crystal	case	theory	shortest adsorbate-surface H···H contact (non-bonded) [angstrom]
Ta(NtBu)(NEt2)3 adsorbed on 4H-SiC(0001), with one H on each top Si atom	coverage 0.64 per nm², intact	r2SCAN+rVV10	2.23